First-principles data

Calculations on the (100) surface of vanadium niobium oxide VNbO4 (No. 44) (3.9 Å film) with DFT-PBEsol yield a surface energy γ of 0.46 J/m2. Calculations on a (001)-oriented alpha-PbO2-type SnO2 surface (5.3 Å film) with rigid-ion Morse (force field) yield a surface energy γ of 1.89 J/m2. Calculations on a (010)-oriented ordered Zr0.5Ti0.5C surface (No. 59) (4.8 Å film) with PET-OMAD-S (machine-learned potential) yield a surface energy γ of 2.77 J/m2. With PBE+D3(BJ), we obtain for a (010)-oriented ordered Al0.75Ga0.25P surface (No. 8) (7.7 Å film) (remark: doubtful: it includes the strain energy of another functional's geometry) a surface energy γ of 1.05 J/m2. With DFT-PBE, we obtain for the (11-20) surface of zirconium niobium nitride ZrNbN2 (No. 187) (7.7 Å film) a surface energy γ of 2.33 J/m2. With rev-vdW-DF2, we obtain for a (11-20)-oriented ordered CdS0.5Se0.5 surface (No. 160) (6.3 Å film) (remark: doubtful: it includes the strain energy of another functional's geometry) a surface energy γ of 0.48 J/m2. Calculations on a (110)-oriented anatase TiO2 surface (No. 141) (4.0 Å film) with PET-OMat-S+D3(BJ) (machine-learned potential) yield a surface energy γ of 1.74 J/m2. Experimentally, TiO2 (anatase, I41/amd) has a mean surface energy of 0.7 J/m². With DFT-PBE, we obtain for the (101) surface of thallium gallium telluride TlGaTe2 (No. 140) (5.3 Å film) (remark: doubtful: it includes the strain energy of another functional's geometry) a surface energy γ of 0.15 J/m2. Calculations on the (11-20) surface of MgHgS2 (R3m) (8.1 Å film) with PBEsol+D3(BJ) yield a surface energy γ of 0.69 J/m2. Calculations on the (010) surface of La-Au compound LaAu (No. 63) (5.7 Å film) with revPBE yield a surface energy γ of 0.83 J/m2. Calculations on a (110)-oriented Hf6Al2CN surface (No. 12) (6.3 Å film) with PET-MAD-S 1.6 (machine-learned potential) yield a surface energy γ of 2.33 J/m2. Calculations on a (100)-oriented Mg2SnSiN4 surface (No. 82) (9.4 Å film) with DFT-PBE (remark: doubtful: it includes the strain energy of another functional's geometry) yield a surface energy γ of 2.74 J/m2. With DFT (LDA), we obtain for the (110) surface of chromium manganese telluride CrMnTe2 (No. 123) (11.5 Å film) (remark: doubtful: it includes the strain energy of another functional's geometry) a surface energy γ of 0.56 J/m2. Calculations on a (100)-oriented CrB-type SrSi surface (9.6 Å film) with PBE+D3 (remark: doubtful: it includes the strain energy of another functional's geometry) yield a surface energy γ of 1.03 J/m2. With PET-MAD-S 1.6 (machine-learned potential), we obtain for the (100) surface of Ga4AlN5 (I-4) (3.5 Å film) a surface energy γ of 3.11 J/m2. Calculations on the (010) surface of sodium lead oxide Na2PbO2 (No. 19) (6.8 Å film) with DFT-r2SCAN (remark: doubtful: it includes the strain energy of another functional's geometry) yield a surface energy γ of 1.00 J/m2.